monoclinic RbNp(SO4)2 [#14]; DFT (r2SCAN); nearest-neighbour S–O distance: 1.47 Å; nearest-neighbour Np–O distance: 2.45 Å; nearest-neighbour Rb–O distance: 3.03 Å
orthorhombic HfNb5Mo6 [#71]; DFT (r2SCAN); nearest-neighbour Nb–Mo distance: 2.77 Å; nearest-neighbour Hf–Mo distance: 2.82 Å
hexagonal Sc2MnAl3 [#194]; DFT (r2SCAN); nearest-neighbour Mn–Al distance: 2.64 Å; nearest-neighbour Sc–Al distance: 3.03 Å
monoclinic GaI2 (gallium diiodide) [#12]; r²SCAN+rVV10; nearest-neighbour spacing d(Ga–Ga): 2.42 Å; nearest-neighbour Ga–I distance: 2.52 Å
KPBr4 [P21/c]; r²SCAN+rVV10; nearest-neighbour P–Br distance: 2.26 Å; nearest-neighbour K–Br distance: 3.21 Å
CdGaSbO5 [C2/c]; DFT (r2SCAN); nearest-neighbour Ga–O distance: 1.83 Å; nearest-neighbour Sb–O distance: 1.97 Å; nearest-neighbour Cd–O distance: 2.28 Å
monoclinic LiCe2Cl6 [#14]; r²SCAN+U; nearest-neighbour Li–Cl distance: 2.43 Å; nearest-neighbour Ce–Cl distance: 2.89 Å
rhombohedral ScZr2Ru4Al [#166]; DFT (r2SCAN); nearest-neighbour Zr–Ru distance: 2.64 Å; nearest-neighbour Ru–Al distance: 2.69 Å; nearest-neighbour Sc–Ru distance: 2.75 Å
tetragonal LaPdBi2 [#139]; r²SCAN+rVV10; nearest-neighbour Pd–Bi distance: 2.79 Å; nearest-neighbour spacing d(Bi–Bi): 3.32 Å; nearest-neighbour La–Pd distance: 3.33 Å
Na2Ru3O8 [C2/m]; DFT (r2SCAN); nearest-neighbour Ru–O distance: 1.93 Å; nearest-neighbour Na–O distance: 2.33 Å
tetragonal Sc2MgAl [#123]; DFT (r2SCAN); nearest-neighbour Sc–Al distance: 2.96 Å; nearest-neighbour Sc–Mg distance: 3.07 Å
monoclinic Rb4As2O7 [#5]; DFT (r2SCAN); nearest-neighbour As–O distance: 1.67 Å; nearest-neighbour Rb–O distance: 2.73 Å
hexagonal Hf3Se4 [#176]; DFT (r2SCAN); nearest-neighbour Hf–Se distance: 2.66 Å
monoclinic CaAg11Zn [#12]; DFT (r2SCAN); nearest-neighbour Ag–Zn distance: 2.64 Å; nearest-neighbour spacing d(Ag–Ag): 2.70 Å; nearest-neighbour Ca–Ag distance: 3.34 Å
monoclinic Fr3PuF7 [#8]; DFT (r2SCAN); nearest-neighbour Pu–F distance: 2.20 Å; nearest-neighbour Fr–F distance: 2.89 Å
rhombohedral Y3CF3 [#148]; DFT (r2SCAN); nearest-neighbour Y–F distance: 2.35 Å; nearest-neighbour Y–C distance: 2.48 Å
monoclinic Ta4BTe5 [#12]; DFT (r2SCAN); nearest-neighbour Ta–B distance: 2.17 Å; nearest-neighbour Ta–Te distance: 2.76 Å
cubic ScZrRuPd [#216]; DFT (r2SCAN); nearest-neighbour Sc–Pd distance: 2.83 Å; nearest-neighbour Sc–Ru distance: 2.83 Å; nearest-neighbour Zr–Ru distance: 2.83 Å
Cu6SnWSe8 [F-43m]; DFT (r2SCAN); nearest-neighbour W–Se distance: 2.40 Å; nearest-neighbour Cu–Se distance: 2.41 Å; nearest-neighbour Sn–Se distance: 2.57 Å
orthorhombic Ba3In2Ga2 [#71]; DFT (r2SCAN); nearest-neighbour spacing d(Ga–Ga): 2.53 Å; nearest-neighbour In–Ga distance: 2.83 Å; nearest-neighbour Ba–Ga distance: 3.59 Å
YBi2O4F [P4/mmm]; DFT (r2SCAN); nearest-neighbour Bi–O distance: 2.21 Å; nearest-neighbour Y–O distance: 2.36 Å; nearest-neighbour Bi–F distance: 3.21 Å
Ag5Si2Te7 [Cc]; r²SCAN+rVV10; nearest-neighbour Si–Te distance: 2.50 Å; nearest-neighbour Ag–Te distance: 2.71 Å
monoclinic Li3Zn(CO3)(PO4) [#4]; DFT (r2SCAN); nearest-neighbour C–O distance: 1.28 Å; nearest-neighbour P–O distance: 1.53 Å; nearest-neighbour Li–O distance: 1.93 Å; nearest-neighbour Zn–O distance: 1.95 Å
monoclinic Ba2CuZnCr2F14 [#15]; r²SCAN+U; nearest-neighbour Cr–F distance: 1.89 Å; nearest-neighbour Cu–F distance: 1.91 Å; nearest-neighbour Zn–F distance: 2.08 Å; nearest-neighbour Ba–F distance: 2.63 Å